Simulation summary

Formula; System; Functional; Remark; IR intensity per cell with the field normal to the surface [km/mol]
(101) surface of α-cristobalite SiO2 with 4.9 Q³ silanols/nm²; "band of the O-H stretch of OH bonded to Hf (the 3rd highest in wavenumber of 3 such; one mode per cell) at the reacting site after the step O-Hf(NEtMe)(OH)2* + H2O → O-Hf(OH)3* + HNEtMe (earlier: Hf(NEtMe)4 binds at O-H and loses NEtMe as HNEtMe, then H2O replaces the grafted group's NEtMe with OH, releasing HNEtMe (twice)), 1.6 nm² surface cell"; PBEsol; "not checked against measurements; the product may have lower forms"; 26